Computed values

- bare Ru(0001) vs. a-SiO2 (4.1 OH/nm²), initial uptake of dicarbonyl(cyclopentadienyl)(ethyl)ruthenium after the inhibitor (dimethylamino)trimethylsilane (100 Pa; a layer with a one-molecule gap in each cell wherever it stays), precursor supplied at 10 Pa: transition-state theory on optB88-vdW//r2SCAN+rVV10 (no better than guessing on published processes) (remark: r2SCAN+rVV10 missed its lab check on sticking probabilities; first steps on ideal surfaces, not a film's selectivity; one patch of a glass that a learned potential made; the slab has a lower form; this approach missed its lab check on selectivity; uptake on Ru(0001) may be too high; uptake on SiO2 may be too high) log10 of the uptake rate on Ru(0001) over that on SiO2 (150 °C) 16.9, log10 of the uptake rate on Ru(0001) over that on SiO2 (250 °C) 14.2